Computed values

We ran DFT-PBEsol on the band of the antisymmetric C-H stretch of CH3 bonded to O (2 modes per cell) at the reacting site after the step O-H* + SiMe3(OMe) → O-SiMe2(OMe)* + CH4 on α-cristobalite SiO2(101) with 4.9 single silanols per nm² (1.6 nm² cell) (remark: the product may have lower forms) and found that its mean length of the bonds involved in the stretch is 1.103 Å.